Within DFT-PBE, Zn substituting for Si (next to 1 Nb, 5 Pt and 2 Si) in NbPt2Si3 (space group Pmc21) (1 in 12) is found to have a DOS within ~0.4 eV of EF of 0.395 states/eV per atom.
Within DFT (LDA), ScGaTa2O8 (space group Cm) (remark: doubtful: it includes the strain energy of another functional's geometry) is found to have an E_f of -3.0 eV/atom.